First-principles data

HSE06 ΔSCF predicts that an Al atom (bonded to 1 F at 1.74 Å, 4 O at 1.91 to 2.19 Å and 1 As at 2.66 Å; bonded to the added F; 1.2 Å into the amorphous Al2O3 from the interface) at an As dangling bond (backed by one Al, one Ga and one In) with added F (charge -1; spin moment 1 μB; 0.3 Å into the In0.5Ga0.5As from the interface) in a stack of Al2O3-covered, arsenic-terminated In0.5Ga0.5As(001) (remark: atoms' shifts narrowly missed their lab check; one small model of the interface; the alloy is an ordered stand-in; the mean of any spin-split line; the passivant doesn't stay bonded at the defect; the defect has rebonded away from its first site; the frozen core made Al's shifts 12% off in test molecules) has an Al 2p BE shift (reference: mean peak position inside the amorphous Al2O3, defect absent) of -0.98 eV.